Calculated properties

Compound, Symmetry, Case, Functional, Remark, Result
Zr5Ge3, #193, uniaxial [0001] strain of +2%, DFT-PBE, doubtful, E_strained − E_unstrained 5.201 meV/atom
Cd8SSe4Te3, #156, +0.5% equibiaxial strain in (0001), Stillinger-Weber (force field), -, E_strained − E_unstrained 0.444 meV/atom; average in-plane stress (tensile positive) 0.481 GPa